[DFT-HSE06] Ag2GaBSe4 (I-4), Al substituting for Ga, 1 in 4 (remark: doubtful: it includes the strain energy of another functional's geometry): substitution energy E_sub = -0.7 eV